First-principles data

Calculations on TiCl4 adsorbed on amorphous Al2O3 surface bearing 7.2 OH groups per nm² (cell footprint 1.11 nm²) with ωB97M-V//r2SCAN+rVV10 (remark: not checked against measurements; one patch of a glass that a learned potential made; the slab has a lower form) yield a molecular adsorption energy (negative if bound) of -1.71 eV.

Calculations on GeCl4 adsorbed on a-Si2N2O with mixed termination (1.7 NH2 + 3.4 OH + 3.4 NH per nm²) (cell footprint 1.18 nm²) with rev-vdW-DF2//r2SCAN+rVV10 (remark: not checked against measurements; includes a surface proton's move; one patch of a glass that a learned potential made; the slab has a lower form) yield a molecular adsorption energy (negative if bound) of -0.63 eV.

Calculations on hexafluoroacetylacetone (enol) adsorbed on amorphous Si3N4 with 4.3 NH2 and 4.3 NH per nm² (1.16 nm² cell) with HSE06-D3(BJ)//r2SCAN+rVV10 (remark: not checked against measurements; one patch of a glass that a learned potential made; the slab has a lower form) yield a molecular adsorption energy (negative if bound) of -0.75 eV.

Calculations on H2 adsorbed on a full inhibitor layer of butanethiol (bound by BuSH → C4H9* + S* + ½ H2; 2.7 per nm²) on W(110) (clean surface) (cell footprint 1.48 nm²) with optB88-vdW//r2SCAN+rVV10 (remark: r2SCAN+rVV10 missed its lab check on layers' densities and losses) yield a molecular adsorption energy (negative if bound) of -0.11 eV.

Calculations on bis(ethylbenzene)molybdenum adsorbed on bare TiN(100) (1.16 nm² cell) with optB88-vdW//r2SCAN+rVV10 (remark: not checked against measurements; a structure isn't fully relaxed) yield a molecular adsorption energy (negative if bound) of -1.31 eV.

With HSE06-D3(BJ)//r2SCAN+rVV10, we obtain for HfCl4 adsorbed on SiC (4H polytype, (0001) surface, one OH bound to each top Si) (cell footprint 0.98 nm²) (remark: not checked against measurements; on the hexagonally stacked one of this polytype's two terraces) a molecular adsorption energy (negative if bound) of -1.27 eV.

Calculations on bis(cyclopentadienyl)ruthenium adsorbed on a full inhibitor layer of acetylacetone (enol) (bound by Hacac → C5H7O2* + ½ H2; 2.5 per nm²) on Ru(0001) (clean surface) (cell footprint 1.57 nm²) with optB88-vdW//r2SCAN+rVV10 (remark: not checked against measurements) yield a molecular adsorption energy (negative if bound) of -0.94 eV.

Calculations on (tert-butyl)phosphine adsorbed on amorphous HfO2 surface bearing 6.7 OH groups per nm² (cell footprint 1.19 nm²) with rev-vdW-DF2//r2SCAN+rVV10 (remark: not checked against measurements; one patch of a glass that a learned potential made) yield a molecular adsorption energy (negative if bound) of -0.88 eV.

Calculations on tetrakis(dimethylamido)hafnium adsorbed on a full inhibitor layer of ethanol (bound by EtOH + OH* → C2H5O* + H2O; 4.7 per nm²), less one molecule per cell, on amorphous Ta2O5 surface bearing 4.7 OH groups per nm² (cell footprint 1.27 nm²) with rev-vdW-DF2//r2SCAN+rVV10 (remark: not checked against measurements; one patch of a glass that a learned potential made; the slab has a lower form) yield a molecular adsorption energy (negative if bound) of -1.57 eV.

With HSE06-D3(BJ)//r2SCAN+rVV10, we obtain for MoOCl4 adsorbed on AlN(0001) surface terminated by NH2 on three quarters of the top Al and by NH3 on the remaining quarter (cell footprint 1.00 nm²) (remark: not checked against measurements; an electron probably moves on adsorption; its electronic state is in doubt; the adsorbed molecule is an ion; the polar slab has an unscreened field) a molecular adsorption energy (negative if bound) of -0.74 eV.

Calculations on tetrakis(dimethylamido)hafnium adsorbed on methylated amorphous SiO2 as a model for SiOCH, with 2.8 Si–CH3 nm⁻² and 1.4 OH nm⁻² (cell footprint 1.45 nm²) with rev-vdW-DF2//r2SCAN+rVV10 (remark: not checked against measurements; one patch of a glass that a learned potential made; the slab may have a lower form) yield a molecular adsorption energy (negative if bound) of -1.01 eV.

Calculations on HfCl4 adsorbed on a full inhibitor layer of trimethoxy(propyl)silane (bound by Si(nPr)(OMe)3 + H* → SiC5H13O2* + CH4O; 2.3 per nm²), less one molecule per cell, on hydroxylated monoclinic ZrO2(-111) facet bearing 4.5 bridging OH groups per square nanometer (cell footprint 1.33 nm²) with HSE06-D3(BJ)//r2SCAN+rVV10 (remark: not checked against measurements) yield a molecular adsorption energy (negative if bound) of -3.56 eV.

With r2SCAN+rVV10, we obtain for RuO4 adsorbed on a full inhibitor layer of benzotriazole (bound by benzotriazole → C6H4N3* + ½ H2; 4.7 per nm²) on Cu(111) (clean surface) (cell footprint 1.48 nm²) (remark: not checked against measurements; it binds more strongly between the inhibitors; the adsorbed precursor is ionized, so this holds only at about one per cell) a molecular adsorption energy (negative if bound) of -0.75 eV.

With r2SCAN+rVV10, we obtain for MoCl5 adsorbed on a full inhibitor layer of acetylacetone (enol) (bound by Hacac → C5H7O2* + ½ H2; 3.3 per nm²) on Mo(110) (clean surface) (cell footprint 1.54 nm²) (remark: not checked against measurements; the adsorbed precursor is ionized, so this holds only at about one per cell) a molecular adsorption energy (negative if bound) of -1.92 eV.

Calculations on tetrakis(dimethylamido)hafnium adsorbed on a full inhibitor layer of 3-hexyne (bound by hexyne + H* → C6H11*; 2.7 per nm²), less one molecule per cell, on amorphous TiO2 surface bearing 4.1 OH groups per nm² (cell footprint 1.46 nm²) with HSE06-D3(BJ)//r2SCAN+rVV10 (remark: not checked against measurements; it binds more strongly between the inhibitors; one patch of a glass that a learned potential made) yield a molecular adsorption energy (negative if bound) of -0.93 eV.

Calculations on tetraisopropoxohafnium adsorbed on clean TiSi2(001) with the C54 structure (cell footprint 1.57 nm²) with rev-vdW-DF2//r2SCAN+rVV10 (remark: not checked against measurements; includes a rearrangement of the surface; the slab has a lower form) yield a molecular adsorption energy (negative if bound) of -3.83 eV.